First-principles data

Calculations on monoclinic ordered SrAg<sub>3</sub>Ga<sub>0.5</sub>Al<sub>0.5</sub> (C2/m) with r2SCAN yield an ε′(633 nm) of -10 and an imaginary part of the dielectric function at 633 nm of 13. Calculations on ScZr5Ga3 (P63/mcm) with r2SCAN yield a Sc local moment of 0.57 μ_B. With r2SCAN, we obtain for orthorhombic WIn<sub>2</sub>O<sub>6</sub> (P2<sub>1</sub>2<sub>1</sub>2<sub>1</sub>) a 44 component of the elastic stiffness tensor in Voigt notation of 70.3 GPa, a 55 component of the elastic stiffness tensor in Voigt notation of 59.3 GPa and a 66 component of the elastic stiffness tensor in Voigt notation of 60.4 GPa. With r2SCAN, we obtain for monoclinic Sn<sub>4</sub>Fe<sub>2</sub>La<sub>3</sub> (C2/m) a maximum integrated spin magnetization within an atomic sphere of 2.85 μ_B. With r2SCAN+rVV10, we obtain for Th2IrBr2 (R-3m) a volume of 30 A^3/atom. With r2SCAN, we obtain for NaCaYCdF8 (I-4m2) a mean atoms-in-molecules (AIM) charge on Na of 0.91 e, a mean atoms-in-molecules (AIM) charge on Ca of 1.70 e, a mean atoms-in-molecules (AIM) charge on Y of 2.41 e, a mean atoms-in-molecules (AIM) charge on Cd of 1.54 e and a mean atoms-in-molecules (AIM) charge on F of -0.82 e. With r2SCAN, we obtain for cubic Hg<sub>3</sub>KCs<sub>4</sub>F<sub>12</sub> (Im-3m) a 11 component of the elastic stiffness tensor in Voigt notation of 71.1 GPa, a 12 component of the elastic stiffness tensor in Voigt notation of 30.7 GPa and a 44 component of the elastic stiffness tensor in Voigt notation of 12.2 GPa. Calculations on Cr2Ru5SiB2 (P4/mbm) with r2SCAN yield a maximum integrated spin magnetization within an atomic sphere of 2.68 μ_B and an energy of the lowest competing magnetic order relative to the lowest altermagnetic order of -248 meV per magnetic atom. Calculations on rhombohedral PuZn<sub>2</sub>KCl<sub>8</sub> (R-3) with r2SCAN+rVV10 yield a hull distance of 63 meV/atom, a cohesion energy of 3.43 eV per atom, a ρ of 3.64 g/cm3 and a SOC-corrected formation energy of -1.877 eV per atom. Calculations on CsCl-type AuMg with r2SCAN yield a N(E<sub>F</sub>) including spin-orbit coupling of 0.27 per eV per atom. With r2SCAN, we obtain for tetragonal Ag<sub>3</sub>Ca<sub>2</sub>Sr (P4/mmm) an ε′(633 nm) of -3.5 and an imaginary part of the dielectric function at 633 nm of 10. With r2SCAN, we obtain for tetragonal Cu<sub>4</sub>PaSi<sub>3</sub> (P4/mmm) a ρλ figure of merit along the worst transport axis of 22.2 ×10⁻¹⁶ Ω m². Calculations on monoclinic CuBi<sub>3</sub>O<sub>6</sub> (P2<sub>1</sub>) with r2SCAN+U yield an O 2p orbital occupancy per atom of 5.0 and a normalized first moment of the occupied O 2p projected density of states about the VBM of -3.28 eV. With r2SCAN, we obtain for tetragonal Al<sub>2</sub>MoV<sub>5</sub> (I4/mmm) a ρλ figure of merit along the worst transport axis of 29.6 ×10⁻¹⁶ Ω m². With r2SCAN, we obtain for tetragonal In<sub>7</sub>Pt<sub>2</sub>Sr (I4/mmm) an E<sub>f</sub> of -0.5 eV per atom. With r2SCAN, we obtain for tetragonal Al<sub>4</sub>NiSr<sub>2</sub>Ge<sub>2</sub> (I4/mmm) a size of the Ni NMR quadrupolar coupling C<sub>Q</sub> of 2.33 MHz, a highest Ni NQR frequency of 1.17 MHz, an Al-site V<sub>zz</sub> of 3.13 ×10²¹ V/m², an aluminum electric field gradient (EFG) asymmetry parameter of 0.60, a size of the Al NMR quadrupolar coupling C<sub>Q</sub> of 11.1 MHz and a highest Al NQR frequency of 3.14 MHz. With r2SCAN, we obtain for orthorhombic Al<sub>2</sub>Ga<sub>9</sub>Mg<sub>3</sub> (Immm) an ε′(633 nm) of -29 and an imaginary part of the dielectric function at 633 nm of 39. With r2SCAN, we obtain for orthorhombic Co<sub>2</sub>Si (dicobalt silicide) (Pnma) an imaginary dielectric function ε<sub>2</sub> (interband only) at 0.5 eV of 51, an imaginary dielectric function ε<sub>2</sub> (interband only) at 0.75 eV of 54, an imaginary dielectric function ε<sub>2</sub> (interband only) at 1 eV of 43, an imaginary dielectric function ε<sub>2</sub> (interband only) at 1.25 eV of 31, an imaginary dielectric function ε<sub>2</sub> (interband only) at 1.5 eV of 28 and an imaginary dielectric function ε<sub>2</sub> (interband only) at 2 eV of 23. With r2SCAN, we obtain for orthorhombic Np<sub>2</sub>MnN<sub>3</sub> (Immm) a ⟨V<sub>Bader</sub>⟩(Mn) of 10.8 Å^3, a ⟨V<sub>Bader</sub>⟩(Np) of 16.9 Å^3 and a ⟨V<sub>Bader</sub>⟩(N) of 11.3 Å^3. Calculations on orthorhombic NdAsS (Pnma) with r2SCAN yield an imaginary dielectric function ε<sub>2</sub> (interband only) at 3 eV of 8.8 and an imaginary dielectric function ε<sub>2</sub> (interband only) at 5 eV of 10. Calculations on tetragonal Ga<sub>6</sub>Ag (P4/mmm) with r2SCAN yield an imaginary dielectric function ε<sub>2</sub> (interband only) at 3 eV of 9.4 and an imaginary dielectric function ε<sub>2</sub> (interband only) at 5 eV of 2.6. With r2SCAN, we obtain for monoclinic NiGeAs<sub>4</sub> (P2<sub>1</sub>/c) a Ni 3d orbital occupancy per atom of 8.7, a band center ε_3d − E<sub>F</sub> of occupied Ni states of -2.79 eV, a Ge 4s orbital occupancy per atom of 1.4, a band center ε_4s − E<sub>F</sub> of occupied Ge states of -8.93 eV, a Ge 4p orbital occupancy per atom of 2.5 and an As 4s orbital occupancy per atom of 1.7. Calculations on tetragonal PaPdBa<sub>2</sub>O<sub>6</sub> (P4/mmm) with r2SCAN yield a Pa 5f orbital occupancy per atom of 1.6, a band center ε_5f − E<sub>F</sub> of occupied Pa states of -3.77 eV, an O 2p orbital occupancy per atom of 4.8 and a band center ε_2p − E<sub>F</sub> of occupied O states of -3.62 eV. With r2SCAN+rVV10 shifted to the HSE06 gap, we obtain for monoclinic MgAtBr (C2/m) a long-wavelength index of refraction of 2.06, a high-frequency dielectric constant of 4.24, an index of refraction n for 589 nm light of 2.13, an optical birefringence (λ → ∞) of 0.048, a birefringence at 589 nm of 0.061 and an Abbe's number of 21.